Computed values

When H in an interstitial position (H_i) in Ta4Ag2O11 (R-3c) (atomic chemical potentials pinned by the products of host decomposition) is calculated with r2SCAN with HSE06 band edges, the formation energy with the Fermi level at midgap is 0.77 eV.